DFT results

A (1 0 2)-oriented surface of silver magnesium aluminum sulfide (AgMg2AlS4) in I-42m was studied in r2SCAN+rVV10, where its ionization potential equals 5.9 eV.

Within DFT (r2SCAN), a (1 0 0)-oriented surface of magnesium indium gallium telluride (MgInGaTe4) in I-4 is found to have an ionization potential of 5.6 eV.

Within DFT (r2SCAN), a (0 1 0)-oriented N2SiZn surface in Pmc21 is found to have an ionization potential of 5.2 eV.

Within r2SCAN+rVV10, a (1 0 0)-oriented half-Heusler BiCePd surface is found to have an ionization potential of 3.6 eV.

Within DFT (r2SCAN), a (1 0 0)-oriented LuPSe surface in Pnma is found to have an ionization potential of 6.0 eV.

a (1 0 0)-oriented ordered Ba0.5Ca0.5TiO3 surface in Amm2 was studied in r2SCAN+rVV10, where its ionization potential equals 4.7 eV.

a (0 0 1)-oriented Cu2MgSe4Si surface in I-42m was studied in DFT (r2SCAN), where its ionization potential equals 5.0 eV.

A (1 1 0)-oriented surface of Cs-Ag-Sn compound Cs3AgSn4 in Pmmn was studied in r2SCAN+rVV10, where its ionization potential equals 2.3 eV.

a (10-10)-oriented beta-N4Si3 surface in P63/m was studied in DFT (r2SCAN), where its ionization potential equals 5.7 eV.

The (100) surface of Cu2ZnSnTe2Se2 in C2 was studied in DFT (r2SCAN), where its ionization potential equals 4.8 eV.

Within DFT (r2SCAN), a (1 0 0)-oriented surface of calcium vanadium oxide (Ca2V2O7) in P-1 is found to have an ionization potential of 7.1 eV.

a (1 1 0)-oriented CdP2Si surface in I-42d was studied in DFT (r2SCAN), where its ionization potential equals 5.7 eV.

a (10-10)-oriented Ge2H4Ni3O9 surface in P31m was studied in r2SCAN+U+rVV10, where its ionization potential equals 6.5 eV.

Within r2SCAN+rVV10, a (0 1 0)-oriented arsenopyrite-type RuSSb surface is found to have an ionization potential of 4.9 eV.

Within DFT (r2SCAN), the (01-12) surface of delafossite CuScO2 in R-3m is found to have an ionization potential of 4.8 eV.

Within r2SCAN+rVV10, a (01-12)-oriented surface of cesium terbium bromide (Cs3Tb2Br9) in R-3c (remark: 4f levels left out) is found to have an ionization potential of 7.2 eV.

Within DFT (r2SCAN), the (110) surface of Ga2SnTe in I-42d is found to have an ionization potential of 4.6 eV.

A (0 1 0)-oriented surface of titanium tin oxide (TiSnO4) in Cmmm was studied in r2SCAN+U, where its ionization potential equals 7.4 eV.

Within DFT (r2SCAN), a (0 0 1)-oriented As2Ba2Mn2O surface in C2/m is found to have an ionization potential of 2.8 eV.

Within DFT (r2SCAN), the (001) surface of TiTaN3 in P21/c is found to have an ionization potential of 6.1 eV.

a (0 0 1)-oriented HfSSe2 surface in P21/m was studied in r2SCAN+rVV10, where its ionization potential equals 5.8 eV.

A (1 0 -2)-oriented surface of strontium zirconium oxide (SrZr5O11) in P21/c was studied in DFT (r2SCAN), where its ionization potential equals 6.2 eV.

Within r2SCAN+U, a (1 0 0)-oriented surface of nickel titanium oxide (Ni2TiO4) in Fd-3m is found to have an ionization potential of 6.9 eV.

Within DFT (r2SCAN), a (0 1 0)-oriented surface of potassium sodium indium phosphide (K2NaInP2) in Ibam is found to have an ionization potential of 2.2 eV.

Within DFT (r2SCAN), a (1 0 0)-oriented surface of lithium strontium yttrium sulfide (LiSrYS3) in C2/m is found to have an ionization potential of 5.4 eV.

The (0001) surface of Ac6NpO12 in R-3 was studied in DFT (r2SCAN), where its ionization potential equals 4.6 eV.

Within r2SCAN+rVV10, a (0 0 1)-oriented surface of vanadium oxide (V2O5) in Pnma is found to have an ionization potential of 9.1 eV.

The (10-1) surface of InV3O9 in C2/c was studied in DFT (r2SCAN), where its ionization potential equals 8.0 eV.

A (1 0 1)-oriented surface of titanium vanadium oxide (TiVO4) in C2221 was studied in r2SCAN+U, where its ionization potential equals 5.1 eV.

a (0 1 0)-oriented BiFO3Zr surface in P-1 was studied in r2SCAN+rVV10, where its ionization potential equals 7.0 eV.

a (1 1 0)-oriented CdGeTe4Tl2 surface in I-42m was studied in r2SCAN+rVV10, where its ionization potential equals 4.5 eV.

Within DFT (r2SCAN), a (1 3 0)-oriented surface of barium copper scandium sulfide (BaCuScS3) in Cmcm is found to have an ionization potential of 4.0 eV.